r2SCAN gives BaSr2In6 (No. 191) a magnitude of the In quadrupole coupling constant of 132 MHz and a maximum indium nuclear quadrupole resonance (NQR) frequency of 21.8 MHz.
r2SCAN predicts that TiV4Fe5 (No. 123) has an avg. Im ε_inter for λ from 800 to 2500 nm of 29.
r2SCAN predicts that Pd12In3Al (No. 123) (remark: metallic, and in good metals electrons carry most of the heat) has a K/G of 4.03, a speed of longitudinal sound waves of 4.48 km/s, a speed of sound (transverse waves) of 1.93 km/s, an average speed of sound of 2.18 km/s, a Debye temperature θ_D of 260 K and an amorphous limit of the lattice thermal conductivity of 0.74 W/(m K).
HSE06 predicts that CaAgGe2O6 (No. 15) has a calculated electronic band gap of 2.0 eV.
r2SCAN gives Eu2TmTaO6 (No. 12) a VB1–VB2 splitting in the spin channel of the VBM of 0.00 eV.
r2SCAN predicts that PtIn2 (No. 12) has a spectral width of the indefinite-permittivity range of 0.00 eV and an avg. Im ε_inter for λ from 800 to 2500 nm of 42.
r2SCAN shifted to the HSE06 gap predicts that KMgP3O9 (No. 146) has a direct absorption edge (α = 1 μm⁻¹) of 8.39 eV, a calculated excess of the optical onset over the energy gap of 0.88 eV, a direct absorption edge (α = 10 μm⁻¹) of 9.23 eV, a direct absorption coefficient at 589 nm of 0.00 per μm and an ideal solar cell efficiency for a 0.5 μm thick absorber with direct absorption only of 0.0 %.
r2SCAN+rVV10 predicts that Ce4C2Br5 (No. 71) has a plasma energy of 1.45 eV, a root-mean-square Fermi velocity of 3.34 ×10⁵ m/s, an interconnect figure of merit ρλ of 82.3 ×10⁻¹⁶ Ω m², a minimum plasma frequency of 0.21 eV, a max. plasma freq. of 2.36 eV and a resistivity–mean free path product along the best axis of 32.0 ×10⁻¹⁶ Ω m².
r2SCAN gives Sr2Mg2Zn15 (No. 166) a reflectance (λ = 450 nm) of 74 %, a reflectance (λ = 550 nm) of 74 %, a reflectance (λ = 633 nm) of 73 % and a reflectance (λ = 650 nm) of 72 %.
r2SCAN gives ZrNbZn17 (No. 160) a density of states at the Fermi level of 0.28 per eV per atom.
r2SCAN + spin-orbit coupling predicts that CdTh2N2Se2 (No. 137) has a spin-splitting energy ΔE (VB) of 0.00 meV, a valence-band spin-splitting coefficient α of 0.00 eV Å, a conduction-band spin splitting of 0.00 meV and a linear spin-splitting coefficient of the conduction band of 0.00 eV Å.
r2SCAN gives YPdAgSi2 (I-4m2) an electric field gradient (EFG) V_zz at yttrium nuclei of 1.43 ×10²¹ V/m², an Y quadrupolar asymmetry parameter η_Q of 0.00, an electric field gradient (EFG) V_zz at palladium nuclei of -1.07 ×10²¹ V/m², a Pd quadrupolar asymmetry parameter η_Q of 0.00, a magnitude of the Pd quadrupole coupling constant of 17.0 MHz and a maximum palladium nuclear quadrupole resonance (NQR) frequency of 5.11 MHz.